Simulation summary

Q: What does SevenNet-0 (machine-learned potential) give for Mn₂IrCo₂PtAl₂ (space group #115)?
A: The elastic constant C44 is 59.31 GPa, the Poisson's ratio (Hill average) is 0.424, the longitudinal speed of sound in a polycrystal is 4.750 km/s, the transverse speed of sound in a polycrystal is 1.728 km/s and the elastic Debye temperature is 246.8 K.

Task: estimate the EAM (force field) result for Fe₇Au₉ (space group #139) (remark: not the ground state; doubtful: it relaxed to a cell whose proportions differ from the given one's by over 8%).
Answer: elastic constant C44 75.43 GPa, Poisson's ratio (Hill average) 0.403, longitudinal speed of sound in a polycrystal 3.666 km/s, transverse speed of sound in a polycrystal 1.480 km/s and elastic Debye temperature 206.6 K

Task: estimate the MACE-MPA-0 (machine-learned potential) result for YSc₂InN (space group #123).
Answer: elastic constant C44 72.34 GPa, Poisson's ratio (Hill average) 0.193, longitudinal speed of sound in a polycrystal 5.831 km/s, transverse speed of sound in a polycrystal 3.595 km/s and elastic Debye temperature 438.8 K

Task: estimate the MACE-MPA-0 (machine-learned potential) result for TiMoTaC₃ (space group #156).
Answer: elastic constant C44 223.0 GPa, Poisson's ratio (Hill average) 0.251, longitudinal speed of sound in a polycrystal 7.821 km/s, transverse speed of sound in a polycrystal 4.511 km/s and elastic Debye temperature 679.0 K

Task: estimate the MACE-MPA-0 (machine-learned potential) result for MnNi5Cu2 (space group I4/mmm).
Answer: elastic constant C44 114.4 GPa, Poisson's ratio (Hill average) 0.292, longitudinal speed of sound in a polycrystal 5.625 km/s, transverse speed of sound in a polycrystal 3.048 km/s and elastic Debye temperature 449.2 K

Q: What does SG4 give for ordered SnS₀.₂₅Se₀.₅Te₀.₂₅ (space group #123) (same cell size and shape as Pb₄SSe₂Te)?
A: The elastic constant C44 is 1.45 GPa and the Poisson's ratio (Hill average) is 0.344.

Q: What does PET-OMat-S (machine-learned potential) give for Ta₄Re₃ (space group #139)?
A: The elastic constant C44 is 130.0 GPa, the Poisson's ratio (Hill average) is 0.284, the longitudinal speed of sound in a polycrystal is 4.911 km/s, the transverse speed of sound in a polycrystal is 2.698 km/s and the elastic Debye temperature is 350.3 K.

Q: What does PET-OMat-S+D3(BJ) (machine-learned potential) give for Cd₄Hg₃S₆Se (space group #160)?
A: The elastic constant C44 is 13.34 GPa, the Poisson's ratio (Hill average) is 0.372, the longitudinal speed of sound in a polycrystal is 3.573 km/s, the transverse speed of sound in a polycrystal is 1.611 km/s and the elastic Debye temperature is 182.6 K.

Q: What does MACE-MPA-0 (machine-learned potential) give for NbGaO₂ (space group #166)?
A: The elastic constant C44 is 35.31 GPa, the Poisson's ratio (Hill average) is 0.247, the longitudinal speed of sound in a polycrystal is 4.645 km/s, the transverse speed of sound in a polycrystal is 2.694 km/s and the elastic Debye temperature is 371.3 K.

Q: What does PET-OMat-S (machine-learned potential) give for RuPt₂Ni₂Si₅ (space group #99)?
A: The elastic constant C44 is 8.31 GPa, the Poisson's ratio (Hill average) is 0.466, the longitudinal speed of sound in a polycrystal is 4.571 km/s, the transverse speed of sound in a polycrystal is 1.157 km/s and the elastic Debye temperature is 167.6 K.

Task: estimate the DFT-PBEsol result for HgPb₄S₃Se₂ (space group #139).
Answer: elastic constant C44 11.16 GPa, Poisson's ratio (Hill average) 0.290, longitudinal speed of sound in a polycrystal 3.118 km/s, transverse speed of sound in a polycrystal 1.695 km/s and elastic Debye temperature 189.9 K

Task: estimate the GFN1-xTB (tight binding) result for PtNi₂Si₄ (space group #166).
Answer: elastic constant C44 30.09 GPa, Poisson's ratio (Hill average) 0.352, longitudinal speed of sound in a polycrystal 4.326 km/s, transverse speed of sound in a polycrystal 2.067 km/s and elastic Debye temperature 279.1 K